First-principles data

harmonic transition-state theory on r2SCAN+rVV10//rev-vdW-DF2 predicts that the reaction Cu(CH3CH(CH2)NC(CH3)NCH(CH3)CH3)* → Cu* + CH3CH(CH2)NC(CH3)NCH(CH3)CH3* on Al-terminated θ-CuAl2(001) (remark: the same calculation in rev-vdW-DF2 missed its lab check on barriers; the surface itself rearranges; the saddle has no imaginary mode on a rigid slab) has a log10 of the reverse rate constant in s⁻¹ at 300 °C, per site at unit coverages of 5.4.
binary-encounter-Bethe (BEB) theory on Hartree-Fock orbitals with an ωB97M-V threshold gives gaseous SiCl(NMe2) (name: chloro(dimethylamido)silicon) (remark: not checked against measurements) a total electron impact ionisation cross-section at 10 eV of 0.194 Å², a total electron impact ionisation cross-section at 12 eV of 0.817 Å², a total electron impact ionisation cross-section at 15 eV of 2.25 Å², a total electron impact ionisation cross-section at 20 eV of 5.30 Å², a total electron impact ionisation cross-section at 30 eV of 9.68 Å² and a total electron impact ionisation cross-section at 50 eV of 13.2 Å².
r2SCAN+rVV10 predicts that the reaction Zn-O + H2O → Zn-OH + H-O of one molecule with one Zn-O bond in amorphous InGaZnO4 (at one 1.89 Å bond picked as typical, with the attacked Zn bonded to 4 O, and the leaving O to 2 Ga and 1 Zn at angles of 114° and 128° to the bond, at the transition state) (remark: a learned potential made the glass; other bonds change too; the attacked bond doesn't fully break) has an imaginary normal-mode frequency with the remainder of the glass matrix immobilized of 294 cm-1, a Zn–O distance (attacked atom to leaving atom) of 2.95 Å, a distance from the molecule-derived O to the attacked Zn site of 1.97 Å, a d(O_molecule–H_transferred) of 1.66 Å and a distance between the leaving O and the transferred H of 0.98 Å.
rev-vdW-DF2 gives the SiH$_{3}$ overlayer on ZrSi$_{2}$(021) (Si termination, c < a < b) (simulation cell of 0.92 nm² in the surface plane) (remark: at best metastable in rev-vdW-DF2) a φ (coverage 8.7 nm⁻²) of 4.23 eV, a Δq$_{Bader}$ per adsorbate (mean, negative for electron gain) at 8.7 nm⁻² of -0.21 e, a φ (coverage 9.8 nm⁻²) of 4.24 eV and a Δq$_{Bader}$ per adsorbate (mean, negative for electron gain) at 9.8 nm⁻² of -0.19 e.
r2SCAN+rVV10 gives the etch step *TiF + *O + HF(g) + H2O(g) → *TiF-F + *O-H + H2O(g) (HF splitting its H-F bond over TiF and O, with H2O as the proton's relay) on fluorinated anatase TiO2(001), with 4.7 terminal F per nm² (1.28 nm² cell) a length of the newly formed Ti-F bond in the product of 1.77 Å and a length of the newly formed O-H bond in the product of 0.97 Å.
harmonic transition-state theory on rev-vdW-DF2 predicts that Mo(110): C$_{2}$H$_{6}$* → 2 CH$_{3}$* (remark: this method missed its lab check on barriers; only an estimate, as no saddle converged) has a log10 of the rate constant of the forward reaction in s⁻¹ at 200 °C of -1.0, a log10 of the rate constant of the forward reaction in s⁻¹ at 300 °C of 0.8, a log10 of the rate constant of the forward reaction in s⁻¹ at 400 °C of 2.2, a log10 of the reverse rate constant in s⁻¹ at 300 °C, per site at unit coverages of -6.4 and a log10 of the reaction probability per incident gas molecule at 300 °C of -11.1.
hybrid DFT (HSE06) predicts that an In vacancy (VIn) in bixbyite In$_{2}$O$_{3}$ (In site type: 6 × O at mean 2.19 Å, spin polarization 3 μB at q = +2 and 2 μB at q = +1) (remark: the same atoms are lower as another defect; the spin is unsure; the host also self-traps holes; such barriers missed their lab check, and real ones can be far lower) has a classical hole-capture energy barrier from the crossing of the configuration-coordinate curves, initial charge +1 of 0.04 eV and a Marcus activation energy for hole capture by the defect in charge state +1 of 0.04 eV.
HSE06 on r2SCAN geometries gives an O atom (bonded to 3 In and 1 Zn; 3.57 Å from the defect) at an O vacancy (charge 0; the missing O was bonded to 3 In; nearest metals In at 1.7 Å, In at 1.8 Å, In at 2.8 Å, In at 3.3 Å and In at 3.7 Å) in amorphous In-Zn-O with In:Zn = 2:1 (remark: such values missed their lab check; a learned potential made the glass) a ¹⁷O quadrupole coupling C_Q (eQV_zz/h) of 2.71 MHz.